* Ni6IrZn3Ga2 [P1], (02-1) facet, without spin polarization: r2SCAN meta-GGA surface energy γ 1.71 J/m^2
* Ga19Sn5IrO40 [Cm], (010) facet: r2SCAN meta-GGA surface energy γ 1.77 J/m^2